DFT-r2SCAN gives hexagonal intermetallic Lu3Th in P63/mmc, hexagonal an average volume per atom of 30.3 Å³ per atom. Boltzmann equation in r2SCAN predicts that stannite-type silver zinc tin sulfide has a r2SCAN BTE coherent share of κ_lat at 300 K of 9.48 %, a lattice thermal conductivity anisotropy ratio κ_max/κ_min at 300 K (BTE, r2SCAN) of 1.87, a κ_lat along the lowest-conductivity axis (T = 300 K, BTE, r²SCAN) of 0.84 W/m-K, an average phonon linewidth-to-frequency ratio at 300 K from the Boltzmann transport equation with r2SCAN of 4.04 % and a Tr(κ_L)/3 (r2SCAN, T = 300 K) of 1.33 W/m-K. anisotropic Eliashberg theory in r2SCAN predicts that orthorhombic NbPS in Immm, orthorhombic has a r2SCAN superconducting critical temperature from the anisotropic Eliashberg equations of 5.6 K. Experiment gives NbPS (Immm) a superconducting temperature of 12 K. r2SCAN+U predicts that Ni3(PO4)(P2O7) in P21/c has a computed electronic band gap of 0.33 eV.